Simulation summary

| Compound | System | Method | Remark | Result |
|---|---|---|---|---|
| amorphous form of InGaZnO<sub>4</sub> | O atom (bonded to 1 Ga and 2 Zn; 3.92 Å from the defect) at an O vacancy (charge +2; the missing O was bonded to 1 In, 1 Ga and 2 Zn; nearest metals Zn at 1.9 Å, Ga at 2.1 Å, Zn at 2.5 Å, In at 3.0 Å and Ga at 3.1 Å) | LAK on r2SCAN geometries | such values missed their lab check; a learned potential made the glass | ¹⁷O QCC (C_Q) 5.09 MHz |
| calcium- and zirconium-codoped wurtzite Al<sub>0.75</sub>Sc<sub>0.25</sub>N, with 8.33% and 8.33% of cation sites occupied, respectively | relaxed lattice parameters and positions (zero stress), one Al<sub>28</sub>Sc<sub>12</sub>Zr<sub>4</sub>Ca<sub>4</sub>N<sub>48</sub> SQS, no configurational averaging | hybrid DFT (HSE06) | the same calculation in r2SCAN+rVV10 missed its lab check | ε<sub>∞</sub>,⊥ 4.92; out-of-plane optical dielectric constant (parallel to c) 5.15 |
| tetragonal (P42/nmc) phase of Hf<sub>0.5</sub>Zr<sub>0.5</sub>O<sub>2</sub> doped with Lu on 6.25% of cation sites, with 1.56% of the O sites vacant for charge compensation | epitaxial constraint: polar phase (001), biaxial strain -2%, orientation of lowest energy for this phase, 1 SQS, Hf<sub>15</sub>Zr<sub>15</sub>Lu<sub>2</sub>O<sub>63</sub> | r2SCAN+rVV10 | - | ⟨Z*⟩ of Lu 3.95 e; ⟨Z*⟩ of Hf 5.29 e; ⟨Z*⟩ of Zr 5.41 e; ⟨Z*⟩ of O -2.67 e |
| gaseous CoCp(C2H4)2⁺ | doublet, cation of: (cyclopentadienyl)bis(ethylene)cobalt | ωB97X-D3(BJ) | - | Co partial atomic charge (Hirshfeld) 0.20 e; Hirshfeld (stockholder) charge of coordinated cyclopentadienyl 0.31 e; least positive Hirshfeld charge on one ethylene ligand 0.23 e; most positive Hirshfeld charge on one ethylene ligand 0.26 e; integrated spin density on the Co atom (Hirshfeld partitioning) 1.03; Hirshfeld spin on Cp -0.05 |
| the gas-phase reaction W((CH3)3CN)2(N(CH3)2)2 → WH((CH3)3CN)2(N(CH3)2) + CH3NCH2 | - | transition-state theory on ωB97M-V//PBE0-D3(BJ) with Lindemann falloff | this method missed its lab check on main-group rates | log₁₀ of the unimolecular rate constant k<sub>uni</sub> (s⁻¹) at 300 °C in 100 Pa of N<sub>2</sub> -6.7 |
| the second transition state in the aqueous cleavage of the Si-O bond of Si(CH=CH2)(OH)2-OSiH3 (a cluster model of a low-k film or a silane's monolayer) by OH⁻ | 3 further explicit waters, etchant at 1 mol/L, associative path; at this point: Si-O breaks | ωB97M-V/SMD//B3LYP-D4 | - | Si-O Wiberg bond order (bond to the leaving group) 0.22; q<sub>IAO</sub>(central Si) 1.78 e; q<sub>IAO</sub>(leaving O) -1.06 e |
| F2 adsorbed on dried amorphous SiO2, with strained, exposed Si and 1.4 free OH per nm² | coverage 0.69 per nm², reacted: split into 2 × F (on Si), 1 F-F bond opened | RPBE-D3//r2SCAN+rVV10 | the same calculation in r2SCAN+rVV10 missed its lab check; one small patch, and a learned potential made the glass; the surface is metastable, as it has a lower form; other products may be lower | reactive adsorption energy relative to the gas-phase molecule (negative = exothermic) -5.75 eV |
| otherwise Cl-covered Ge(001)-2×1 | reaction GaCl3(g) → GaCl2* + Cl* (dissociative adsorption) at the two atoms of one dimer (bare Ge and bare Ge), 2.56 nm² cell | RPBE//r2SCAN+rVV10 | r2SCAN+rVV10 missed its lab check on barriers; a higher saddle may lie on the way; a lower path may exist; the saddle covers only a later part of the step | activation energy relative to the initial point of the path -0.01 eV; apparent activation energy (TS relative to the separated reactants) -0.40 eV; energy barrier of the reverse step 0.14 eV |
| amorphous In-Ga-Zn-O (In:Ga:Zn = 5:1:3) | O atom (of a hydroxyl; neighbours In at 2.19 Å (which has 6 O), In at 2.21 Å (6 O), In at 2.44 Å (6 O); H at 0.966 Å; 0.97 Å from the defect) at interstitial H (charge +1; as a hydroxyl; nearest metals Zn at 2.3 Å, In at 2.6 Å, In at 2.7 Å, In at 2.7 Å and Zn at 3.0 Å) | HSE06 ΔSCF on r2SCAN geometries | a learned potential made the glass; without the cell's charged background, about 0.2 eV higher per unit of positive charge | O 1s core-level binding energy shift relative to the O average in the defect-free film 1.79 eV |
| amorphous HfO2 with 6.7 OH per nm² | reaction O-H* + MoO2Cl2 → O-MoO2Cl* + HCl at a full inhibitor layer of trimethoxy(propyl)silane (bound by Si(nPr)(OMe)3 + H* → SiC5H13O2* + CH4O; 2.5 per nm²), 1.19 nm² cell, gas at 10 Pa | transition-state theory on r2SCAN+rVV10 | not checked against measurements; from a constrained structure, not a true saddle; one patch of a glass that a learned potential made; with estimated vibrations | Arrhenius parameter E<sub>a</sub> for the rate constant from the adsorbed state at 400 °C 0.79 eV; lg(A/s⁻¹) for the forward reaction of the adsorbed reactant, T = 400 °C 11.7; log10(k/s⁻¹) from the adsorbed state at 400 °C 5.8; decadic logarithm of the reaction probability per incident molecule at 400 °C -8.8 |
| silicon | N<sub>i</sub>–S<sub>Si</sub>, charge +1, Cs symmetry, atom: the defect's S, with 3 Si as neighbours | DFT (r2SCAN) | - | largest wavenumber from the one-atom partial Hessian (rest of the lattice frozen) 292 1/cm; ν̃_E (intermediate-stiffness axis, all other atoms fixed) 277 1/cm; Einstein-oscillator wavenumber ν̃_E for one atom vibrating along its axis of smallest force constant in an otherwise rigid lattice 200 1/cm |
| gas-phase reaction SiH3N(C(CH3)(NCH(CH3)2))(CH(CH3)2) → SiH3N(C(CH3)(NCHCH3))(CH(CH3)2) + CH3 | - | ωB97M(2)//PBE0-D3(BJ) | not checked against measurements | reaction enthalpy Δ<sub>r</sub>H at T = 298 K 327.2 kJ mol⁻¹ |
| a-TiO<sub>2</sub> with an OH site density of 4.1 sites/nm² | reaction O-H* + RuCp2 → O-Ru(C5H5)* + CpH (RuCp2 = bis(cyclopentadienyl)ruthenium), 1.46 nm² supercell, gas pressure 10 Pa | transition-state theory on r2SCAN+rVV10 | this method missed its lab check on sticking probabilities; one patch of a glass that a learned potential made | log10 of the net rate per site in s⁻¹ at 150 °C, ignoring competing reactions -8.1; log10 of the net rate per site in s⁻¹ at 250 °C, ignoring competing reactions -6.7; log10 of the net rate per site in s⁻¹ at 350 °C, ignoring competing reactions -5.7; log10 of the net rate per site in s⁻¹ at 450 °C, ignoring competing reactions -5.0 |
| wz-CoO(0001) with 5.7 bridging OH nm⁻², as a model of the native oxide on cobalt | reaction [C6H5N]H* + MoCl5 → [C6H5N]MoCl4* + HCl at a full inhibitor layer of aniline (bound by aniline + OH* → C6H6N* + H2O; 3.6 per nm²), 1.40 nm² supercell, gas pressure 10 Pa | transition-state theory on rev-vdW-DF2//r2SCAN+rVV10 | not checked against measurements; from a constrained structure, not a true saddle; its electronic state is in doubt; the adsorbed precursor is ionized, so this holds only at about one per cell; this method nearly closes the oxide's gap; with estimated vibrations | log10(k/s⁻¹) from the adsorbed state at 400 °C 7.0 |
| the gas-phase dissociative ionization e⁻ + RuI → Ru⁺ + I + 2 e⁻ | - | r2SCAN-D4//ωB97X-D3(BJ) | not checked against measurements; includes a large, rough spin-orbit shift; an atom's spin-orbit lowering may be too small | thermodynamic threshold (T = 0 K) 10.17 eV |
| SiHOC(CH3)(CHC(CH3)(O)) adsorbed on Si-terminated CoSi2(111) | - | optB88-vdW//rev-vdW-DF2 | the same calculation in rev-vdW-DF2 missed its lab check | energy of formation from CH<sub>4</sub>(g), H<sub>2</sub>O(g), SiH<sub>4</sub>(g) and H<sub>2</sub>(g) 3.22 eV |